Computed values

We ran r²SCAN on Hf3Zr3ZnBi2 (P-62m) and found that its bulk modulus B is 112 GPa.
We ran r²SCAN on Fe3Pd5 (Cmmm) and found that its bulk modulus B is 180 GPa.
We ran r²SCAN on Ca2 Pd2 Sr1 (P4/mbm) and found that its bulk modulus B is 41 GPa.
We ran r²SCAN on Cu1 Ir1 O6 Zn2 (P2<sub>1</sub>/c) and found that its bulk modulus B is 152 GPa.